Computed values

compound & space group & case & theory & result \\
\hline
rhombohedral B2PSb & R3m & -3% strain applied along the [0001] axis & r2SCAN+D4 & harmonic mean of the directional hole effective masses 0.238 m₀; strain energy 14.11 meV per atom; σ (uniaxial, tension positive) -10.33 GPa \\
tetragonal TiAl3 & I4/mmm & using the VAl3 cell parameters & PBE & density of electronic states g(E) within roughly 0.2 eV on either side of the Fermi level 0.433 states/eV per atom; mean carrier speed at the Fermi energy 4.570 10⁵ m/s \\
layered LiRhO2 & R-3m & -2% biaxial strain in the (0001) plane & PBE & strain energy 6.962 meV per atom; half-trace of the in-plane stress tensor (compression negative) -5.674 GPa \\
hexagonal WC & P-6m2 & +1.2% strain applied along the [0001] axis & r2SCAN & density of electronic states g(E) within roughly 0.2 eV on either side of the Fermi level 0.123 states/eV per atom; strain energy 4.281 meV per atom; σ (uniaxial, tension positive) 10.91 GPa \\
wurtzite Si0.5Ge0.5 & - & +2.4% isotropic strain within the (0001) plane & PBE & strain energy 14.19 meV per atom; half-trace of the in-plane stress tensor (compression negative) 4.037 GPa \\
β-MgPd3 & Pm-3m & - & PET-OMAD-S (machine-learned potential) & isotropic aggregate VP 4.634 km s⁻¹; shear sound speed (polycrystalline) 2.133 km s⁻¹; Debye temperature ΘD from the average sound velocity 290.8 K \\
tetragonal InAl2P2As & I-4m2 & - & PBEsol & n∞ (orientational average) 3.094 \\
hexagonal TaC2 & P6/mmm & using the TaB2 cell parameters & PBEsol & ρ0λ within the basal plane 4.237 10⁻¹⁶ Ω m²; ρλ product along [001] 4.567 10⁻¹⁶ Ω m² \\